Calculated properties

Formula; Symmetry; Case; Functional; Remark; Result; measured
GaVO4; Cmcm; -; PBEsol; -; "mean electronic relative permittivity 4.454; long-wavelength refractive index (mean over directions) 2.110"; -
ordered Sr₀.₅Ca₁.₅PbSnO₆; P1; -; r2SCAN; -; "mean electronic relative permittivity 4.691; long-wavelength refractive index (mean over directions) 2.166"; -
RbMg4SbBi2; P4/mmm; -; PBEsol; doubtful: two programs disagree under PBEsol; "mean electronic relative permittivity 10.94; long-wavelength refractive index (mean over directions) 3.307"; -
AuPS2; Pm; -; r2SCAN+D4; doubtful; "mean electronic relative permittivity 7.000; long-wavelength refractive index (mean over directions) 2.646"; -
ordered Mg₀.₇₅Cd₀.₂₅Se; Cmmm; using the Mg₃ZnSe₄ cell parameters; PBEsol; doubtful; "mean electronic relative permittivity 7.645; long-wavelength refractive index (mean over directions) 2.765"; -
NaZn₂AlTe₄; I4̄2m; -; PBEsol; doubtful; "mean electronic relative permittivity 7.568; long-wavelength refractive index (mean over directions) 2.751"; -
FrCs₂K₃Br₆; C2/m; -; r2SCAN; -; "mean electronic relative permittivity 2.487; long-wavelength refractive index (mean over directions) 1.577"; -
Cu₃Au₃As₂; Fmmm; -; r2SCAN; doubtful; "mean electronic relative permittivity 10.40; long-wavelength refractive index (mean over directions) 3.224"; -
ordered Mg₀.₅Zn₀.₅KH₂F; I4/mmm; -; r2SCAN+D4; -; "mean electronic relative permittivity 3.064; long-wavelength refractive index (mean over directions) 1.750"; -
Ba₂ZrPbO₆; Fm3̄m; -; r2SCAN; -; "mean electronic relative permittivity 4.730; long-wavelength refractive index (mean over directions) 2.175; birefringence (extraordinary less ordinary index) 0.000"; -
InPS₂Se₂; C2; -; N12; -; "mean electronic relative permittivity 6.010; long-wavelength refractive index (mean over directions) 2.451"; -
cubic BAs; F4̄3m; pressurized to 6 GPa; r2SCAN+D4; -; "mean electronic relative permittivity 9.159; long-wavelength refractive index (mean over directions) 3.026; birefringence (extraordinary less ordinary index) 0.000"; BAs (zincblende, F-43m) at ambient pressure: refractive index 3.29 (298 K)
Mg2Zn4Se3Te3; P3m1; -; PBEsol; doubtful; "mean electronic relative permittivity 7.350; mean lattice thermal conductivity at 300 K 5.423 W/(m K); lattice thermal conductivity across the c axis at 300 K 6.285 W/(m K); lattice thermal conductivity along the c axis at 300 K 3.698 W/(m K); mean lattice thermal conductivity at 300 K with a single isotope of each element 5.594 W/(m K); long-wavelength refractive index (mean over directions) 2.711"; -
Sr₃Y₄O₉; R3; -; PBEsol; -; "mean electronic relative permittivity 3.978; long-wavelength refractive index (mean over directions) 1.994; birefringence (extraordinary less ordinary index) 0.017"; -
ordered MgSn₀.₅Ge₀.₅N₂; Pc; -; r2SCAN; -; "mean electronic relative permittivity 5.053; long-wavelength refractive index (mean over directions) 2.248"; -
Mg₂Sn₃O₈; C2/m; -; r2SCAN; -; "mean electronic relative permittivity 3.433; long-wavelength refractive index (mean over directions) 1.853"; -
RbI₂; C2/m; using the CsI₂ cell parameters; PBEsol; -; "mean electronic relative permittivity 4.210; long-wavelength refractive index (mean over directions) 2.052"; -
ordered BaYAgSTe₀.₅Se₁.₅; Cm; -; PBEsol; -; "mean electronic relative permittivity 7.917; long-wavelength refractive index (mean over directions) 2.814"; -
TiAsPO6F2; P3m1; -; PBEsol; -; "mean electronic relative permittivity 3.459; long-wavelength refractive index (mean over directions) 1.860; birefringence (extraordinary less ordinary index) -0.314"; -
LaAuS₃; P2₁/m; -; PBEsol; doubtful; "mean electronic relative permittivity 9.435; long-wavelength refractive index (mean over directions) 3.072"; -
NaAg₂ScCl₆; R3̄; -; r2SCAN+D3(BJ)-ATM; -; "mean electronic relative permittivity 3.484; long-wavelength refractive index (mean over directions) 1.867; birefringence (extraordinary less ordinary index) 0.002"; -
CaMgHfZrN4; P2/m; -; PBEsol; doubtful; "mean electronic relative permittivity 9.336; long-wavelength refractive index (mean over directions) 3.055"; -
Mg4BiSbAs2O12; Amm2; -; PBEsol; -; "mean electronic relative permittivity 3.664; long-wavelength refractive index (mean over directions) 1.914"; -
chalcopyrite AgAlSe₂; -; uniaxial [001] strain of -1%; PBEsol; doubtful; "mean electronic relative permittivity 7.380; long-wavelength refractive index (mean over directions) 2.716"; unstrained AgAlSe2 (chalcopyrite, I-42d): refractive index 2.47